Relaxed structures from a DFT study of an interstitial O2 molecule in amorphous In-Ga-Zn oxide (In:Ga:Zn = 1:4:1)

They can include metastable forms and reference structures, such as a clean host or a free molecule. Learned potentials proposed many of the starting structures, and made any amorphous part.

A periodic cell (Ga48In12O104Zn12, charge -2), relaxed in HSE06:
176
Lattice="12.8583 0 0 0 12.8583 0 0 0 12.8583" pbc="T T T"
O 2.597 10.973 0.049
Ga 11.887 8.206 0.116
Ga 6.15 10.197 0.184
In 1.692 0.006 0.282
Ga 9.718 2.511 0.288
Ga 6.534 6.798 0.409
Ga 3.409 5.168 0.561
O 11.044 6.489 0.627
O 7.447 11.568 0.556
O 5.999 1.237 0.716
O 8.167 5.91 0.733
O 11.23 1.693 0.847
Zn 11.621 12.537 0.784
O 4.12 3.462 0.995
O 6.691 8.57 1.02
O 9.62 9.503 1.033
O 1.48 2.121 1.223
Ga 5.036 12.478 1.305
Ga 9.095 11.266 1.361
Zn 7.045 4.353 1.5
O 3.415 0.43 1.739
O 8.642 2.966 1.717
O 2.106 8.833 1.727
O 5.106 10.606 1.705
O 0.438 12.222 1.828
Ga 3.123 2.295 2.023
O 5.888 6.002 1.97
O 11.973 8.702 1.99
In 12.564 2.752 2.051
O 2.962 5.748 2.325
Zn 7.005 1.608 2.424
Ga 11.351 6.046 2.366
Zn 3.553 9.781 2.41
O 10.426 12.103 2.368
O 11.108 4.237 2.563
Ga 10.253 8.9 2.644
Ga 0.721 8.148 2.68
O 0.237 6.356 2.892
O 8.097 10.504 2.981
O 6.467 3.293 3.1
Ga 4.539 6.454 3.089
In 6.574 8.885 3.075
O 8.157 0.325 3.227
Ga 9.46 3.63 3.199
O 10.087 7.118 3.247
O 5.636 12.809 3.168
Ga 0.322 0.005 3.479
O 4.531 8.276 3.518
Ga 9.952 0.514 3.647
O 11.911 1.345 3.585
O 0.994 3.649 3.619
Ga 1.628 5.362 3.629
O 3.728 2.456 3.792
O 9.107 9.858 3.805
In 3.771 0.064 4.041
Ga 7.058 11.894 4.029
O 3.302 10.775 4.173
O 1.829 0.602 4.319
Ga 5.181 3.569 4.285
O 8.664 4.8 4.323
O 1.086 8.696 4.335
O 9.696 2.278 4.444
Ga 8.764 6.595 4.422
O 4.653 5.304 4.514
O 7.197 7.53 4.529
O 6.106 10.302 4.59
Zn 1.488 10.474 4.823
Zn 1.769 2.463 4.926
O 12.825 11.698 4.887
Zn 11.598 2.484 5.217
O 2.127 6.144 5.214
O 11.04 9.271 5.192
Ga 4.496 9.615 5.159
O 10.036 12.407 5.288
Ga 11.201 11.004 5.47
O 4.582 0.507 5.947
O 7.281 12.363 5.867
Zn 9.197 3.611 5.976
O 11.071 4.153 5.977
O 5.483 3.211 6.154
O 9.187 7.139 6.163
In 1.141 7.801 6.181
In 3.912 6.08 6.333
O 12.826 1.707 6.428
O 4.372 8.185 6.378
O 12.136 6.97 6.482
Ga 10.702 8.09 6.527
O 2.455 2.683 6.664
O 1.553 9.901 6.681
Ga 8.897 12.74 6.743
Ga 4.117 2.054 6.796
In 7.271 7.578 6.803
O 4.464 10.729 6.773
Ga 5.674 12.119 6.751
O 5.909 6.044 7.01
In 0.375 12.68 7.01
Ga 11.769 5.264 7.207
O 8.201 4.43 7.34
O 11.704 11.365 7.255
O 9.278 1.538 7.382
Ga 6.396 4.298 7.38
O 0.618 4.846 7.681
Ga 2.793 10.777 7.668
O 2.256 12.502 7.751
O 2.124 7.274 7.915
O 6.558 9.207 7.985
O 9.042 11.33 7.967
In 0.719 2.803 8.088
O 3.634 4.926 8.073
Ga 4.764 8.715 8.143
O 10.552 8.765 8.243
O 10.617 5.931 8.478
Ga 10.658 10.571 8.522
O 6.278 12.375 8.462
O 4.462 1.953 8.592
Ga 1.989 5.504 8.712
O 7.749 6.727 8.846
Ga 10.039 2.256 8.868
O 11.567 3.245 8.855
Ga 8.977 5.237 8.949
O 3.361 9.612 8.972
O 0.505 0.908 9.146
O 5.948 4.154 9.207
In 7.462 10.739 9.226
Ga 4.085 3.614 9.405
Zn 5.954 6.038 9.519
O 4.671 7.43 9.495
Ga 5.298 0.635 9.582
O 2.078 3.587 9.579
Ga 2.026 8.257 9.606
Ga 2.109 0.07 9.744
O 8.916 3.499 9.709
In 11.436 7.451 9.78
O 0.268 8.812 9.781
O 3.909 12.358 9.823
O 10.626 1.017 10.187
O 11.108 10.968 10.209
O 1.569 11.22 10.194
O 2.1 6.455 10.295
Ga 8.066 7.603 10.498
O 8.357 9.381 10.527
Zn 11.579 4.027 10.722
O 7.886 12.195 10.686
Ga 12.432 1.134 10.787
O 12.305 5.798 10.76
O 9.283 6.243 10.788
Ga 12.827 10.558 10.787
O 6.131 1.506 10.948
Zn 7.607 3.033 10.991
O 3.954 3.313 11.242
In 3.697 10.801 11.161
Ga 9.518 12.855 11.213
Ga 4.565 7.802 11.333
O 2.269 1.114 11.377
O 0.072 2.777 11.399
Ga 1.968 3.012 11.408
O 6.542 7.011 11.382
O 2.83 8.739 11.369
O 10.787 8.329 11.523
O 5.365 9.503 11.498
Ga 0.974 6.067 11.7
Zn 9.847 9.963 11.75
O 12.728 12.612 11.93
O 8.599 1.394 12.144
Ga 6.908 0.16 12.159
O 10.194 3.99 12.189
O 5.263 11.974 12.31
Ga 5.238 2.692 12.45
O 6.66 3.817 12.457
O 1.862 4.649 12.511
Ga 9.639 5.718 12.533
O 12.848 9.872 12.491
O 10.054 11.764 12.566
O 4.398 6.535 12.679
Ga 1.709 9.247 12.836
O 0.753 7.445 12.85
